{"compound": "Eu2KCsI6", "space_group": "Amm2, orthorhombic", "method": "hybrid DFT (HSE06)", "theoretical band gap [eV]": 3.3}
{"compound": "Ta2ScMgN4", "space_group": "P2/m, monoclinic", "method": "DFT (r2SCAN)", "theoretical band gap [eV]": 0.0}
{"compound": "Fe5Pd5Pt2", "space_group": "C2/m", "method": "DFT (r2SCAN)", "sizes of spin moments (with spin-orbit coupling, Pt) [μB]": 0.40, "net spin moment (with spin-orbit coupling) [μB per formula unit]": 18.14}
{"compound": "V2TaB", "space_group": "Cmcm, orthorhombic", "method": "DFT (r2SCAN)", "permittivity at 633 nm (ε1)": 4.2, "permittivity at 633 nm (ε2)": 25}
{"compound": "Sn6Sc5Y5", "space_group": "Amm2, orthorhombic", "method": "DFT (r2SCAN)", "electrons per atom (filled shells, Sn 5p)": 3.3, "band centre from the Fermi level (filled shells, Sn 5p) [eV]": -2.26}
{"compound": "LiPb2SbSe4", "space_group": "Imma", "method": "r2SCAN+rVV10", "mean Bader charge (Li) [e]": 0.90, "mean Bader charge (Pb) [e]": 0.92, "mean Bader charge (Sb) [e]": 1.02, "mean Bader charge (Se) [e]": -0.94}
{"compound": "Ga3Ir4Ni", "space_group": "I4/mmm, tetragonal", "method": "DFT (r2SCAN)", "nearest neighbours (Ir–Ga) [Å]": 2.58, "nearest neighbours (Ni–Ir) [Å]": 2.60}
{"compound": "MoNbHf", "space_group": "Amm2, orthorhombic", "method": "DFT (r2SCAN)", "states at the Fermi level per eV per atom of its element (Hf 5d)": 0.87, "states at the Fermi level per eV per atom of its element (Nb 4d)": 0.77, "states at the Fermi level per eV per atom of its element (Mo 4d)": 0.66}
{"compound": "AuPt9Hf2", "space_group": "P4/mmm, tetragonal", "method": "DFT (r2SCAN)", "interband ε2 (0.5 eV)": 55, "interband ε2 (0.75 eV)": 34, "interband ε2 (1 eV)": 29, "interband ε2 (1.25 eV)": 24, "interband ε2 (1.5 eV)": 27, "interband ε2 (2 eV)": 37}
{"compound": "Cu3BaLi4F12", "space_group": "Im-3, cubic", "method": "DFT (r2SCAN)", "electron density of states mass [m_e]": 45, "effective density of conduction states at 300 K [per cm³]": 7.5e+21, "distance to the next conduction band of its spin [eV]": 0.00, "distance to the conduction bottom of the other spin [eV]": 3.38, "hole mass [m_e]": 34, "hole density of states mass [m_e]": 18}
{"compound": "BiAgP2S6", "space_group": "P-1, triclinic", "method": "r2SCAN shifted to the HSE06 gap with spin–orbit coupling", "refractive index at 589 nm (at 39° from b)": 3.19, "refractive index at 589 nm (at 20° from a)": 3.36, "refractive index at 589 nm (at 42° from c)": 3.41}
{"compound": "Hf2CoN2", "space_group": "I4/mmm, tetragonal", "method": "DFT (r2SCAN)", "site moments (Co) [μB]": 1.02, "site moments (N) [μB]": -0.04}
{"compound": "Pu2CeN4", "space_group": "Fd-3m, cubic", "method": "DFT (r2SCAN)", "distance to the next valence band of its spin [eV]": 0.05}
{"compound": "PtBa6As2", "space_group": "C2/m, monoclinic", "method": "r2SCAN+rVV10", "remark": "metallic, and in good metals electrons carry most of the heat", "bulk over shear modulus": 2.44, "longitudinal sound speed [km/s]": 2.22, "transverse sound speed [km/s]": 1.15, "mean sound speed [km/s]": 1.28, "Debye temperature [K]": 104, "minimum lattice thermal conductivity [W/(m K)]": 0.19}
{"compound": "Ru3WSi2", "space_group": "P4/mmm, tetragonal", "method": "DFT (r2SCAN)", "nearest neighbours (Ru–Si) [Å]": 2.46, "nearest neighbours (W–Ru) [Å]": 2.76}
{"compound": "CoLiSe2", "space_group": "P-3m1, trigonal", "method": "DFT (r2SCAN)", "distance to the next valence band [eV]": 0.18}